DFT results

compound	case	method	remark	O 1s XPS binding energy shift (initial-state approximation) referenced to the mean of all O sites in the defect-free film [eV]	ΔEB(O 1s, initial state) with respect to the same site in the defect-free cell [eV]
amorphous InGaZnO4 of low density (4.75 g/cm³)	O atom (bonded to 1 In, 1 Ga and 1 Zn; 2.85 Å from the defect) at an O vacancy holding one H (charge -1; as H on metal; the missing O was bonded to 1 In, 1 Ga and 1 Zn; nearest metals In at 1.7 Å, Zn at 1.8 Å, Ga at 2.3 Å, In at 3.7 Å and In at 4.2 Å)	DFT-r2SCAN	not checked against measurements; a learned potential made the glass; metals trap two of the electrons, and in HSE06 such forms are almost never as stable as charge +1; without the cell's charged background, about 0.2 eV higher per unit of positive charge; with the core hole its sign may differ	-0.34	0.15
non-crystalline In–Ga–Zn oxide with [In]:[Ga]:[Zn] = 4:2:3	O atom (bonded to 3 In and 1 Zn; to 2 In and 1 Zn without the defect; 3.58 Å from the defect) at interstitial H (charge -1; as a hydroxyl; nearest metals Zn at 2.5 Å, Zn at 2.5 Å, In at 2.6 Å, In at 2.9 Å and In at 3.0 Å)	DFT-r2SCAN	not checked against measurements; a learned potential made the glass; it may ionize in a larger cell; metals trap two of the electrons, and in HSE06 such forms are almost never as stable as charge +1; without the cell's charged background, about 0.2 eV higher per unit of positive charge; with the core hole its sign may differ	-0.53	-0.66
amorphous In-Ga-Zn oxide (In:Ga:Zn = 1:3:6)	O atom (neighbours Zn at 1.93 Å (which has 4 O), Zn at 1.95 Å (4 O), Zn at 2.01 Å (5 O), In at 2.45 Å (4 O); 3.71 Å from the defect) at an O vacancy holding one H (charge -1; as H on metal; the missing O was bonded to 1 In, 1 Ga and 2 Zn; nearest metals Ga at 1.9 Å, Zn at 2.0 Å, Zn at 2.3 Å, In at 2.9 Å and Zn at 3.5 Å)	DFT-r2SCAN	not checked against measurements; a learned potential made the glass; it may ionize in a larger cell; metals trap two of the electrons, and in HSE06 such forms are almost never as stable as charge +1; without the cell's charged background, about 0.2 eV higher per unit of positive charge; with the core hole its sign may differ	-0.35	-0.82
non-crystalline In–Ga–Zn oxide with [In]:[Ga]:[Zn] = 1:1:2	O atom (bonded to 3 In; 3.86 Å from the defect) at interstitial H (charge +1; as a hydroxyl; nearest metals Zn at 2.3 Å, In at 2.5 Å, Zn at 2.6 Å, In at 2.7 Å and Zn at 3.2 Å)	DFT-r2SCAN	not checked against measurements; a learned potential made the glass; without the cell's charged background, about 0.2 eV higher per unit of positive charge; with the core hole its sign may differ	-0.61	-0.07
non-crystalline In–Ga–Zn oxide with [In]:[Ga]:[Zn] = 1:3:2	O atom (bonded to 2 In and 1 Zn; 3.56 Å from the defect) at an O vacancy holding two H (charge 0; as two H on metals; the missing O was bonded to 2 In and 1 Ga; nearest metals In at 1.8 Å, Ga at 1.8 Å, In at 2.3 Å, Ga at 3.1 Å and Ga at 3.2 Å)	DFT-r2SCAN	not checked against measurements; a learned potential made the glass; with the core hole its sign may differ	-0.15	0.14
am-Ga2O3	O atom (bonded to 4 Ga; 3.90 Å from the defect) at interstitial H (charge +1; as a hydroxyl; nearest metals Ga at 2.5 Å, Ga at 2.6 Å, Ga at 2.9 Å, Ga at 3.0 Å and Ga at 3.3 Å)	DFT-r2SCAN	not checked against measurements; a learned potential made the glass; without the cell's charged background, about 0.2 eV higher per unit of positive charge; with the core hole its sign may differ	0.38	0.00
non-crystalline In–Ga–Zn oxide with [In]:[Ga]:[Zn] = 5:1:6	O atom (bonded to 1 In, 1 Ga and 1 Zn; 1.54 Å from the defect) at interstitial H (charge -1; as a hydroxyl; nearest metals Zn at 2.4 Å, Zn at 2.5 Å, Zn at 2.5 Å, Ga at 2.7 Å and In at 2.8 Å)	DFT-r2SCAN	not checked against measurements; a learned potential made the glass; it may ionize in a larger cell; metals trap two of the electrons, and in HSE06 such forms are almost never as stable as charge +1; includes a lasting rearrangement of the glass; without the cell's charged background, about 0.2 eV higher per unit of positive charge; with the core hole its sign may differ	0.00	0.15
non-crystalline In–Ga–Zn oxide with [In]:[Ga]:[Zn] = 2:1:1	O atom (bonded to 2 In and 1 Ga; 3.20 Å from the defect) at interstitial H (charge +1; as a hydroxyl; nearest metals In at 2.6 Å, Ga at 2.6 Å, In at 2.6 Å, Ga at 2.6 Å and In at 2.9 Å)	DFT-r2SCAN	not checked against measurements; a learned potential made the glass; includes a lasting rearrangement of the glass; without the cell's charged background, about 0.2 eV higher per unit of positive charge; with the core hole its sign may differ	-0.02	0.06
amorphous In-Ga-Zn oxide (In:Ga:Zn = 3:1:1)	O atom (bonded to 1 In, 1 Ga and 2 Zn; 2.60 Å from the defect) at an O vacancy holding two H (charge +2; as one H on metal and a hydroxyl; the missing O was bonded to 2 In and 2 Zn; nearest metals In at 2.0 Å, Zn at 2.2 Å, In at 2.4 Å, Zn at 2.7 Å and Zn at 3.1 Å)	DFT-r2SCAN	not checked against measurements; a learned potential made the glass; without the cell's charged background, about 0.2 eV higher per unit of positive charge; with the core hole its sign may differ	0.98	0.64
a-GaZnO (Ga:Zn = 2:1)	O atom (bonded to 1 Ga and 2 Zn; 3.40 Å from the defect) at an O vacancy holding one H (charge -1; as H on metal; the missing O was bonded to 3 Ga; nearest metals Ga at 1.4 Å, Ga at 1.6 Å, Ga at 2.2 Å, Ga at 3.4 Å and Zn at 3.4 Å)	DFT-r2SCAN	not checked against measurements; a learned potential made the glass; metals trap two of the electrons, and in HSE06 such forms are almost never as stable as charge +1; without the cell's charged background, about 0.2 eV higher per unit of positive charge; with the core hole its sign may differ	-0.77	-0.17
non-crystalline In–Ga–Zn oxide with [In]:[Ga]:[Zn] = 4:1:1	O atom (bonded to 3 In; 2.66 Å from the defect) at an O vacancy holding two H (charge 0; as two H on metals; the missing O was bonded to 4 In; nearest metals In at 2.2 Å, In at 2.2 Å, In at 2.2 Å, In at 2.3 Å and In at 3.7 Å)	DFT-r2SCAN	not checked against measurements; a learned potential made the glass; includes a lasting rearrangement of the glass; with the core hole its sign may differ	-0.53	-0.59
non-crystalline In–Ga–Zn oxide with [In]:[Ga]:[Zn] = 2:1:2	O atom (bonded to 2 Ga and 1 Zn; 3.80 Å from the defect) at interstitial H (charge -1; as a hydroxyl; nearest metals Zn at 2.3 Å, Ga at 2.5 Å, Ga at 2.5 Å, Zn at 2.6 Å and Zn at 2.8 Å)	DFT-r2SCAN	not checked against measurements; a learned potential made the glass; metals trap two of the electrons, and in HSE06 such forms are almost never as stable as charge +1; without the cell's charged background, about 0.2 eV higher per unit of positive charge; with the core hole its sign may differ	0.09	0.03